Simulation summary

At the a mean-field microkinetic model on rev-vdW-DF2 (worse than guessing on published processes) level, thermal ALD of Ru on Ru(0001) from alternating pulses of (EtCp)2Ru and CH3CH(CH3)OH (doses: 10 Pa for 2 s then 100 Pa for 10 s, with 5 s purges) (remark: this model missed its lab check; the model has no sink for the precursor's carbon, so any that stays limits growth; no growth of Ru, with solid C favoured; that may be false, as this functional puts deposition too far uphill) shows a net Ru growth per cycle (100 °C) of 0.00 atoms/nm², a net Ru growth per cycle (200 °C) of 0.00 atoms/nm², a net Ru growth per cycle (300 °C) of 0.00 atoms/nm² and a net Ru growth per cycle (400 °C) of 0.00 atoms/nm².

At the a mean-field microkinetic model on optB88-vdW//rev-vdW-DF2 (worse than guessing on published processes) level, RuSi growth by thermal ALD on CsCl-type RuSi(110) with Ru/Si termination ([RuCl2(CO)3]2 pulsed first, SiH2I2 second) (doses: 10 Pa for 2 s then 100 Pa for 10 s, with 5 s purges) (remark: this model missed its lab check; growth from the precursor alone may be false; the model has no sink for the precursor's carbon, so any that stays limits growth; some by-products' volatility is assumed; self-limited growth, off the film's composition, with solid SiC favoured) shows a net Ru growth per cycle (100 °C) of 1.1 atoms/nm² and a net Si growth per cycle (100 °C) of 1.6 atoms/nm².